First-principles data

At the PET-MAD-S 1.6 (machine-learned potential) level, Cu₂ZrSe₂Te in Imm2 shows a lowest optical phonon at the zone centre (negative if imaginary) of 14.42 cm⁻¹.

At the SevenNet-l3i5 (machine-learned potential) level, Co₂BC in P-6m2 shows a volume of 8.0 Å³ per atom.

At the DFT (PBEsol) level, Cu₃In₄Sn in P4mm shows a volume of 19.1 Å³ per atom.

According to PBEsol+SOC, RhNiAl in P3m1 (remark: doubtful) has a net magnetic moment of 0.08 μB per atom.